Calculated properties

Formula, Case, Method, Remark, Result
a-Ga-Zn-O (cation ratio Ga:Zn = 2:1), "Ga atom (bonded to 4 O; 3.31 Å from the defect) at an O vacancy (charge 0; the missing O was bonded to 2 Ga and 1 Zn; nearest metals Ga at 1.5 Å, Ga at 1.6 Å, Zn at 3.3 Å, Ga at 3.3 Å and Ga at 3.5 Å)", LAK on r2SCAN geometries, such values missed their lab check; a learned potential made the glass, ⁷¹Ga quadrupolar coupling constant C_Q -13.1 MHz
a-In-Ga-O (cation ratio In:Ga = 1:2), "Ga atom (bonded to 4 O; to 5 O without the defect; 3.27 Å from the defect) at interstitial H (charge -1; as H on metal; nearest metals Ga at 1.5 Å, Ga at 2.8 Å, Ga at 3.0 Å, Ga at 3.3 Å and In at 3.4 Å)", LAK on r2SCAN geometries, such values missed their lab check; a learned potential made the glass; usually not the lowest form at this charge, ⁷¹Ga quadrupolar coupling constant C_Q 13.9 MHz
amorphous Ga2O3, "Ga atom (bonded to 4 O and 1 H; to 5 O without the defect; 2.02 Å from the defect) at an O vacancy holding one H (charge +1; as H on metal; the missing O was bonded to 3 Ga; nearest metals Ga at 2.0 Å, Ga at 2.0 Å, Ga at 2.2 Å, Ga at 3.1 Å and Ga at 3.3 Å)", r2SCAN, such values missed their lab check; a learned potential made the glass, ⁷¹Ga quadrupolar coupling constant C_Q 13.7 MHz; asymmetry parameter η of the electric field gradient tensor 0.80
amorphous In-Ga oxide (In:Ga = 3:1), "Ga atom (bonded to 4 O; 3.20 Å from the defect) at an O vacancy holding one H (charge -1; as H on metal; the missing O was bonded to 3 In and 1 Ga; nearest metals Ga at 1.7 Å, In at 1.9 Å, In at 2.4 Å, In at 2.5 Å and In at 3.6 Å)", LAK on r2SCAN geometries, "such values missed their lab check; a learned potential made the glass; it may ionize in a larger cell; metals trap two of the electrons, and in HSE06 such forms are almost never as stable as charge +1; the sign means little, as η is near 1", ⁷¹Ga quadrupolar coupling constant C_Q -19.7 MHz
a-Ga-Zn-O (cation ratio Ga:Zn = 1:2), "Ga atom (bonded to 4 O; 3.10 Å from the defect) at an O vacancy holding one H (charge -1; as H on metal; the missing O was bonded to 1 Ga and 3 Zn; nearest metals Zn at 1.8 Å, Zn at 1.9 Å, Zn at 1.9 Å, Ga at 2.3 Å and Zn at 3.2 Å)", r2SCAN, "such values missed their lab check; a learned potential made the glass; metals trap two of the electrons, and in HSE06 such forms are almost never as stable as charge +1", ⁷¹Ga quadrupolar coupling constant C_Q -6.7 MHz; asymmetry parameter η of the electric field gradient tensor 0.73
amorphous In-Ga-Zn oxide (In:Ga:Zn = 2:1:2), "Ga atom (bonded to 4 O; 3.25 Å from the defect) at an O vacancy (charge +2; the missing O was bonded to 2 In and 1 Ga; nearest metals Ga at 2.0 Å, In at 2.2 Å, In at 2.5 Å, Ga at 3.3 Å and Zn at 3.6 Å)", r2SCAN, such values missed their lab check; a learned potential made the glass; includes a lasting rearrangement of the glass, ⁷¹Ga quadrupolar coupling constant C_Q 31.5 MHz; asymmetry parameter η of the electric field gradient tensor 0.46
non-crystalline In–Ga–Zn oxide with [In]:[Ga]:[Zn] = 4:1:1, "Ga atom (bonded to 5 O at 1.83 to 2.15 Å), non-defective cell, melt-quench realization 6", r2SCAN, such values missed their lab check; a learned potential made the glass, ⁷¹Ga quadrupolar coupling constant C_Q -7.4 MHz; asymmetry parameter η of the electric field gradient tensor 0.57
amorphous In-Ga-Zn oxide (In:Ga:Zn = 2:3:1), "Ga atom (bonded to 4 O; 2.68 Å from the defect) at interstitial H (charge -1; as H on metal; nearest metals In at 1.8 Å, In at 2.1 Å, Ga at 2.7 Å, Ga at 2.8 Å and In at 3.2 Å)", r2SCAN, such values missed their lab check; a learned potential made the glass; the structure isn't a minimum in HSE06; usually not the lowest form at this charge; includes a lasting rearrangement of the glass, ⁷¹Ga quadrupolar coupling constant C_Q -12.0 MHz; asymmetry parameter η of the electric field gradient tensor 0.46
non-crystalline In–Ga–Zn oxide with [In]:[Ga]:[Zn] = 3:1:2, "Ga atom (bonded to 4 O; 2.27 Å from the defect) at interstitial H (charge -1; as a hydroxyl; nearest metals Ga at 2.3 Å, Zn at 2.6 Å, In at 2.7 Å, Ga at 2.8 Å and In at 2.8 Å)", LAK on r2SCAN geometries, "such values missed their lab check; a learned potential made the glass; it may ionize in a larger cell; metals trap two of the electrons, and in HSE06 such forms are almost never as stable as charge +1; the sign means little, as η is near 1", ⁷¹Ga quadrupolar coupling constant C_Q 13.2 MHz
a-In-Ga-O (cation ratio In:Ga = 1:5), "Ga atom (bonded to 5 O at 1.91 to 1.98 Å), non-defective cell, melt-quench realization 5", r2SCAN, such values missed their lab check; a learned potential made the glass, ⁷¹Ga quadrupolar coupling constant C_Q 16.4 MHz; asymmetry parameter η of the electric field gradient tensor 0.46
a-Ga-Zn-O (cation ratio Ga:Zn = 5:1), "Ga atom (bonded to 4 O at 1.80 to 1.88 Å) (the lower in coupling of 2 such), non-defective cell, melt-quench realization 7", r2SCAN, such values missed their lab check; a learned potential made the glass, ⁷¹Ga quadrupolar coupling constant C_Q -16.6 MHz; asymmetry parameter η of the electric field gradient tensor 0.54
a-In-Ga-O (cation ratio In:Ga = 1:1), "Ga atom (bonded to 4 O; 3.11 Å from the defect) at an O vacancy with one H 2.5 Å away (charge -1; as H on metal; the missing O was bonded to 3 In; the metals nearest to the vacant site are In at 1.6 Å, In at 1.9 Å, In at 2.2 Å, Ga at 3.2 Å and In at 3.5 Å)", LAK on r2SCAN geometries, "such values missed their lab check; a learned potential made the glass; metals trap two of the electrons, and in HSE06 such forms are almost never as stable as charge +1", ⁷¹Ga quadrupolar coupling constant C_Q 14.7 MHz
non-crystalline In–Ga–Zn oxide with [In]:[Ga]:[Zn] = 1:2:1, "Ga atom (bonded to 5 O; to 4 O without the defect; 3.10 Å from the defect) at interstitial H (charge -1; as a hydroxyl; nearest metals In at 2.7 Å, In at 2.9 Å, Ga at 3.1 Å, Ga at 3.2 Å and In at 3.2 Å)", LAK on r2SCAN geometries, "such values missed their lab check; a learned potential made the glass; metals trap two of the electrons, and in HSE06 such forms are almost never as stable as charge +1; includes a lasting rearrangement of the glass", ⁷¹Ga quadrupolar coupling constant C_Q 19.3 MHz
non-crystalline In–Ga–Zn oxide with [In]:[Ga]:[Zn] = 3:2:1, "Ga atom (bonded to 5 O; to 4 O without the defect; 2.36 Å from the defect) at interstitial H (charge -1; as a hydroxyl; nearest metals Ga at 2.4 Å, Ga at 2.5 Å, Zn at 2.5 Å, In at 2.7 Å and In at 2.7 Å)", HSE06 on r2SCAN geometries, "such values missed their lab check; a learned potential made the glass; it may ionize in a larger cell; metals trap two of the electrons, and in HSE06 such forms are almost never as stable as charge +1; the sign means little, as η is near 1", ⁷¹Ga quadrupolar coupling constant C_Q -30.2 MHz
amorphous Ga-Zn oxide (Ga:Zn = 1:1), "Ga atom (bonded to 5 O; 3.60 Å from the defect) at an O vacancy holding one H (charge -1; as H on metal; the missing O was bonded to 2 Ga and 2 Zn; nearest metals Ga at 1.7 Å, Zn at 2.1 Å, Ga at 2.3 Å, Zn at 2.4 Å and Zn at 2.8 Å)", LAK on r2SCAN geometries, such values missed their lab check; a learned potential made the glass; it may ionize in a larger cell; metals trap two of the electrons, ⁷¹Ga quadrupolar coupling constant C_Q -15.6 MHz
amorphous In-Ga-Zn oxide (In:Ga:Zn = 1:4:1), "Ga atom (bonded to 5 O at 1.85 to 2.17 Å), defect-free, quenched sample 6", r2SCAN, such values missed their lab check; a learned potential made the glass, ⁷¹Ga quadrupolar coupling constant C_Q -30.6 MHz; asymmetry parameter η of the electric field gradient tensor 0.40
non-crystalline In–Ga–Zn oxide with [In]:[Ga]:[Zn] = 2:1:3, "Ga atom (bonded to 5 O; 2.67 Å from the defect) at interstitial H (charge -1; as a hydroxyl; nearest metals Zn at 2.5 Å, Ga at 2.7 Å, Zn at 2.7 Å, In at 2.9 Å and In at 2.9 Å)", HSE06 on r2SCAN geometries, "such values missed their lab check; a learned potential made the glass; it may ionize in a larger cell; metals trap two of the electrons, and in HSE06 such forms are almost never as stable as charge +1; includes a lasting rearrangement of the glass; the sign means little, as η is near 1", ⁷¹Ga quadrupolar coupling constant C_Q -12.4 MHz
non-crystalline In–Ga–Zn oxide with [In]:[Ga]:[Zn] = 5:1:6, "Ga atom (bonded to 5 O; to 4 O without the defect; 2.59 Å from the defect) at interstitial H (charge -1; as a hydroxyl; nearest metals Zn at 2.4 Å, Zn at 2.4 Å, Zn at 2.4 Å, Ga at 2.6 Å and In at 2.7 Å)", LAK on r2SCAN geometries, "such values missed their lab check; a learned potential made the glass; it may ionize in a larger cell; metals trap two of the electrons, and in HSE06 such forms are almost never as stable as charge +1; includes a lasting rearrangement of the glass", ⁷¹Ga quadrupolar coupling constant C_Q -18.9 MHz
non-crystalline In–Ga–Zn oxide with [In]:[Ga]:[Zn] = 4:2:3, "Ga atom (bonded to 5 O; 3.71 Å from the defect) at an O vacancy holding one H (charge -1; as H on metal; the missing O was bonded to 2 In and 2 Zn; nearest metals In at 1.7 Å, In at 2.1 Å, Zn at 2.3 Å, Zn at 2.3 Å and In at 3.2 Å)", r2SCAN, "such values missed their lab check; a learned potential made the glass; metals trap two of the electrons, and in HSE06 such forms are almost never as stable as charge +1", ⁷¹Ga quadrupolar coupling constant C_Q 16.6 MHz; asymmetry parameter η of the electric field gradient tensor 0.55
non-crystalline In–Ga–Zn oxide with [In]:[Ga]:[Zn] = 1:1:2, "Ga atom (bonded to 4 O; 3.47 Å from the defect) at an O vacancy holding one H (charge +1; as H on metal; the missing O was bonded to 2 Ga and 1 Zn; nearest metals Ga at 1.7 Å, Zn at 2.1 Å, Ga at 2.4 Å, Zn at 3.5 Å and Zn at 3.6 Å)", LAK on r2SCAN geometries, such values missed their lab check; a learned potential made the glass, ⁷¹Ga quadrupolar coupling constant C_Q 12.6 MHz
non-crystalline In–Ga–Zn oxide with [In]:[Ga]:[Zn] = 2:1:1, "Ga atom (bonded to 4 O at 1.81 to 1.86 Å), non-defective cell, melt-quench realization 8", HSE06 on r2SCAN geometries, such values missed their lab check; a learned potential made the glass, ⁷¹Ga quadrupolar coupling constant C_Q 20.5 MHz
non-crystalline In–Ga–Zn oxide with [In]:[Ga]:[Zn] = 1:3:2, "Ga atom (bonded to 4 O; 3.13 Å from the defect) at interstitial H (charge +1; as a hydroxyl; nearest metals Zn at 2.3 Å, Ga at 2.3 Å, Zn at 2.8 Å, Ga at 2.9 Å and Ga at 3.0 Å)", LAK on r2SCAN geometries, such values missed their lab check; a learned potential made the glass; includes a lasting rearrangement of the glass, ⁷¹Ga quadrupolar coupling constant C_Q 24.9 MHz
a-In-Ga-O (cation ratio In:Ga = 2:1), "Ga atom (neighbours O at 1.87, 1.91, 1.96 and 2.24 Å; H at 1.64 Å; nearest metal Ga at 2.81 Å; 1.64 Å from the defect) at an O vacancy holding one H (charge +1; as H on metal; the missing O was bonded to 2 In and 2 Ga; nearest metals Ga at 1.8 Å, In at 2.2 Å, Ga at 2.3 Å, In at 2.4 Å and Ga at 3.4 Å)", r2SCAN, "such values missed their lab check; a learned potential made the glass; the structure isn't a minimum in HSE06; the sign means little, as η is near 1", ⁷¹Ga quadrupolar coupling constant C_Q 18.7 MHz; asymmetry parameter η of the electric field gradient tensor 0.95
amorphous InGaZnO4, "Ga atom (bonded to 4 O; 2.89 Å from the defect) at an O vacancy holding one H (charge -1; as H on metal; the missing O was bonded to 1 Ga and 3 Zn; nearest metals Zn at 1.6 Å, Zn at 1.8 Å, Ga at 1.9 Å, Zn at 2.0 Å and In at 3.4 Å)", LAK on r2SCAN geometries, "such values missed their lab check; a learned potential made the glass; metals trap two of the electrons, and in HSE06 such forms are almost never as stable as charge +1", ⁷¹Ga quadrupolar coupling constant C_Q 16.7 MHz